DFT (r2SCAN) predicts that an O atom (bonded to 3 In and 1 Zn at 1.91 to 2.27 Å) in amorphous InGaZnO4 (melt-quench model no. 4, without defects) (remark: such values missed their lab check; a learned potential made the glass) has a NQCC C_Q for ¹⁷O of 2.39 MHz and an EFG asymmetry parameter η of 0.42.